When Fe6Al2B in P-62m is calculated with DFT (PBEsol), the net magnetic moment μ is 1.33 μB per atom.

We ran DFT (PBEsol) on the (10-10) facet of Ag1 Mn1 Se2 in P-3m1 (6.5 Å thick film) and found that its net magnetic moment μ is 1.00 μB per atom.